Simulation summary

Formula & Space group & Case & Functional & Result & expt. \\
\hline
hcp Cd & P63/mmc & - & PBEsol & a-axis lattice constant 2.941 Å; cell length c 5.638 Å; density 8.842 g cm⁻³; mean nearest-neighbor separation 2.941 Å & a = 2.979, c = 5.616 Å (hcp, polycrystal, 298 K, powder x-ray diffraction), density 8.65 g/cm³ (hexagonal, 298 K) \\
alpha-MgH2 & P42/mnm & -0.5% uniaxial strain along [110] & PBEsol & a-axis lattice constant 4.460 Å; cell length c 3.011 Å; density 1.460 g cm⁻³; mean nearest-neighbor separation 1.921 Å; shortest Mg nearest-neighbour distance 1.917 Å; longest center-to-vertex distance in the Mg coordination polyhedron 1.948 Å & unstrained MgH2 (rutile, P42/mnm): a = 4.517, c = 3.021 Å (298 K); unstrained MgH2 (tetragonal, P42/mnm): density 1.45 g/cm³ (298 K) \\